Simulation summary

When gaseous Ta(O)H(OiPr)2 (name: hydridodiisopropoxooxotantalum) is calculated with ωB97M-V//ωB97X-D3(BJ), the O 2p character of the vertically ionized orbital is 69 %, the C 2p character of the vertically ionized orbital is 20 %, the H 1s character of the vertically ionized orbital is 8 % and the hole-orbital RMS radius (vertical ionisation) is 2.5 Å. When gaseous Si(O)HMe (name: hydrido(methyl)oxosilicon) is calculated with ωB97M-V//ωB97X-D3(BJ), the O 2p character of the vertically ionized orbital is 80 %, the H 1s character of the vertically ionized orbital is 9 %, the C 2p character of the vertically ionized orbital is 7 % and the hole-orbital RMS radius (vertical ionisation) is 1.4 Å.